Computed values

Compound; Space group; Theory; Result; expt.
TlF; P4/nmm; r2SCAN+rVV10; "density 9.07 g/cm³; energy above competing phases -239 meV/atom; cohesive energy 3.48 eV/atom"; TlF (Pbcm): density 8.23 g/cm³ (277 K), cohesive energy 582 kJ/mol (heats of formation)
V4WB2P2; Cmce; DFT-PBEsol; bulk modulus 238 GPa; -
Sc2Pd4SnGe; P4/mmm; DFT-PBEsol; "density 8.96 g/cm³; energy above competing phases 34 meV/atom; states at Fermi level 0.44 per eV per atom"; -
MgIn3SnP5; Cm; r2SCAN+rVV10; bulk modulus 67 GPa; -